Computed values

With HSEsol, we obtain for SnSi5Ge6 in P3m1 (remark: doubtful: the step to a band edge, which was taken from another method's bands, may not hold here) a computed min. direct gap of 0.432 eV. With PBEsol, we obtain for hafnium orthosilicate in F4̄3m (-2.25% biaxial strain in the (001) plane, other dimensions held) a computed min. direct gap of 5.875 eV. Calculations on Al₂Ga₂InAs₅ in Cm (-2% biaxial strain in the (001) plane) with HSE06@PBE yield a computed min. direct gap of 1.597 eV. Calculations on SnSi3O8 in Fmm2 (on the lattice of GeSi3O8) with PBEsol yield a computed min. direct gap of 3.411 eV. With HSE06, we obtain for HgBaO₂ in P3₁21 a computed min. direct gap of 3.905 eV. Calculations on NaCl-type rubidium bromide with GW (G0W0 from PBE) yield a computed min. direct gap of 6.735 eV. When it is measured, the band gap is 7.4 eV (rocksalt). With HSEsol, we obtain for Ba2InPO6 in P4/mmm (on the lattice of Ba2InVO6) a computed min. direct gap of 2.789 eV. With PBE, we obtain for Sc₂GeSiO₇ in Cm (+3% shear strain between [010] and [001]) a computed min. direct gap of 4.478 eV. With HSE06, we obtain for titanium orthosilicate in P2 (-1.5% biaxial strain in the (001) plane) a computed min. direct gap of 5.833 eV. With r2SCAN, we obtain for beta-quartz GeO2 in P6222 (at 4 GPa) a computed min. direct gap of 4.212 eV. Experimentally, GeO2 (rutile, P42/mnm) at ambient pressure has a band gap of 4.6 eV. Calculations on NbTaLi₂O₆ in R3̄ (+1% biaxial strain in the (0001) plane) with PBEsol yield a computed min. direct gap of 2.957 eV. With PBE, we obtain for a nanosheet of ordered W₀.₅Mo₀.₅S₂ (+1.5% biaxial strain in its plane) a computed min. direct gap of 1.550 eV. Calculations on TlGaS2 in P-6m2 with r2SCAN+rVV10 yield a computed min. direct gap of 0.714 eV. In the lab, TlGaS2 (monoclinic, C2/c) shows a smallest direct gap of 2.62 eV (single crystal, low temperature, exciton peak plus estimated exciton binding energy, exciton absorption). Calculations on SnSi3S8 in C2 with HSE06 yield a computed min. direct gap of 3.361 eV. Calculations on Sn2Pt2S7Se in Cm (+3% uniaxial strain along [100]) with r2SCAN+rVV10 yield a computed min. direct gap of 1.655 eV. With HSE06, we obtain for Sn₄PbTe₅ in I4/mmm a computed min. direct gap of 0.372 eV. With PBEsol, we obtain for Ga₂BAs₃ in P3m1 (+1% biaxial strain in the (0001) plane) (remark: doubtful: the gap is so narrow that the bands may be crossed or inverted) a computed min. direct gap of 0.047 eV. With r2SCAN, we obtain for sodium germanate in Cmc2₁ a computed min. direct gap of 4.015 eV. Calculations on sodium tetrachloroindate in R3̄m (at 3 GPa) with PBE+D3(BJ) yield a computed min. direct gap of 2.441 eV. With PBE0, we obtain for cobalt antimony sulfide in P2₁3 (-0.8% biaxial strain in the (001) plane) a computed min. direct gap of 2.292 eV. When unstrained CoSbS (pararammelsbergite type, Pbca) is measured, the band gap is 0.5 eV (thermal gap, from data above 600 K, resistivity vs temperature). Calculations on AlBiO₃ in P6₃/mmc with GW (G0W0 from PBEsol) yield a computed min. direct gap of 2.516 eV. Calculations on Pb₂Cd₄S₃Se₃ in P3m1 with PBEsol yield a computed min. direct gap of 1.269 eV. With rSCAN, we obtain for a nanosheet of ZrSSe (on the lattice of PtSSe) a computed min. direct gap of 1.473 eV. Calculations on NaMgF3 in Pm-3m with LDA yield a computed min. direct gap of 6.099 eV.